Compound	Space group	Case	observed	Method	Remark	Result
AlCu	P6/mmm	+2.4% uniaxial strain along [1-100]	-	DFT-HSE06	doubtful	energy relative to the unstrained cell 2.500 meV/atom
Si3GeC6	Cm	-0.75% biaxial strain in the (100) plane	-	DFT-r2SCAN	-	energy relative to the unstrained cell 1.798 meV/atom; mean in-plane stress, positive in tension -3.823 GPa
orthorhombic ordered AgNa0.5Li0.5ZnSe2	C222, orthorhombic	-	-	DFT-PBEsol	-	mean electron mass 0.19 m_e
HZnOF	Pnma	+1.5% shear strain between [100] and [010]	-	DFT-r2SCAN	-	lowest optical phonon at the zone centre (negative if imaginary) 71.12 cm⁻¹
Ta2Se	P4/nmm	-	-	rVV10	without LO-TO splitting	top optical phonon 204 cm-1
rhombohedral cadmium metastannate (CdSnO3)	R-3c, rhombohedral	-	-	optB86b-vdW	doubtful: it includes the strain energy of another functional's geometry	energy relative to the R-3 structure 26.35 meV/atom
rhombohedral aluminum monotelluride (AlTe)	R3m, rhombohedral	at 4 GPa	-	r2SCAN+D3(BJ)	-	calculated smallest direct gap 2.436 eV
hexagonal strontium iodide (SrI2)	P-62m, hexagonal	fixed BaI2 cell	-	DFT-PBEsol	without LO-TO splitting	top optical phonon 95 cm-1
tetragonal Cd3SnSe4	I-42m, tetragonal	-	-	DFT (LDA)	without LO-TO splitting	top optical phonon 198 cm-1
orthorhombic Hf2CoN	Cmcm, orthorhombic	uniaxial [010] strain of -2.4%, laterally clamped	-	DFT-PBEsol	without LO-TO splitting	top optical phonon 528 cm-1
Li2TlBiO4	I-42m	-	-	DFT-PBEsol	-	static permittivity 23.6
orthorhombic ordered YNi4Sn0.5Ge0.5	Immm, orthorhombic	-	-	AM05	doubtful: it includes the strain energy of another functional's geometry	energy of formation -0.44 eV/atom
MgCdZn2TeS3	Cm	-	-	SevenNet-0+D3(BJ) (machine-learned potential)	-	transverse speed of sound in a polycrystal 1.896 km/s; elastic Debye temperature 222.2 K
tetragonal Gd5In	P4/mmm, tetragonal	-	-	HISS	doubtful: it relaxed to a cell whose proportions differ from the given one's by over 8%	density of states within about 0.2 eV of the Fermi level 0.648 states/eV per atom; spin polarisation near the Fermi level 18.01 %; largest spin moment on one atom 7.912 μB
trigonal SrMg5Sb4	P-3m1, trigonal	-	-	DFT (LDA)	-	volume 26.8 Å³/atom
trigonal CdZn5S4Se2	P3m1, trigonal	at 1 GPa	-	WC	-	volume 20.8 Å³/atom
cubic Cu3In	Pm-3m, cubic	fixed Ag3In cell	-	PET-OMAD-S (machine-learned potential)	without LO-TO splitting	top optical phonon 101 cm-1
RuZnGa2	P4/mmm	-	-	DFT-PBEsol	without LO-TO splitting	top optical phonon 218 cm-1
cubic barium gadolinium tantalate (Ba2GdTaO6)	Fm-3m, cubic	-	-	DFT-r2SCAN	-	largest spin moment on one atom 6.898 μB
Ta4GeSn3	Cmmm	-	-	DFT-r2SCAN	-	lowest optical phonon at the zone centre (negative if imaginary) -58.66 cm⁻¹
tetragonal ordered Ga0.8Al0.2P0.8As0.2	I-4m2, tetragonal	-	-	GFN1-xTB (tight binding)	-	shear modulus (Hill average) 36.66 GPa; Young's modulus (Hill average) 92.94 GPa; elastic constant C11 122.0 GPa; elastic constant C12 28.50 GPa; elastic constant C13 49.55 GPa; elastic constant C33 100.3 GPa
tetragonal Cu3Al	P4/mmm, tetragonal	-	Cu3Al (phase not stated): formation enthalpy -16.8 kcal/mol (298 K)	SevenNet-l3i5 (machine-learned potential)	-	energy of formation -0.20 eV/atom
Ga3SnCN3	Pm	-	-	AM05	doubtful: it includes the strain energy of another functional's geometry	energy of formation -0.18 eV/atom
trigonal ordered Hg0.25Mg0.75S0.25Te0.75	P3m1, trigonal	-	-	DFT-PBEsol	-	elastic Debye temperature 174.2 K
Sr4Ir4AlCdSi2	I4mm	-	-	DFT-HSE06	-	density of states within about 0.4 eV of the Fermi level 0.339 states/eV per atom
tetragonal cadmium indate (CdIn2O4)	P-42m, tetragonal	-	-	B3LYP	-	lowest optical phonon at the zone centre (negative if imaginary) 81.86 cm⁻¹
L12 VIr3	-	uniaxially strained by +1.5% along [001]	-	DFT-HSE06	-	lowest optical phonon at the zone centre (negative if imaginary) 98.80 cm⁻¹
RuRh2Pt	P4/mmm	-	-	DFT-PBEsol	-	volume 13.8 Å³/atom
trigonal HgB2C8N8	P-3m1, trigonal	-	-	HSE06+D3(BJ)	-	calculated band gap 6.49 eV
tetragonal CaFe2SiP	I4mm, tetragonal	-	-	DFT-HSE06	-	calculated band gap 0.00 eV
tetragonal LaEuPo2	P4/mmm, tetragonal	-	-	HSEsol	-	calculated band gap 0.00 eV
orthorhombic HfAl2	Cmmm, orthorhombic	-	-	DFT-PBEsol	-	elastic Debye temperature 424.3 K